We ran DFT-r2SCAN on HfTi2C2 (hafnium titanium carbide) [R-3m, #166] and found that its K0 is 162 GPa.
We ran DFT-r2SCAN on Sr2Pt3Ga5 intermetallic [Ibam, #72] and found that its K0 is 95 GPa.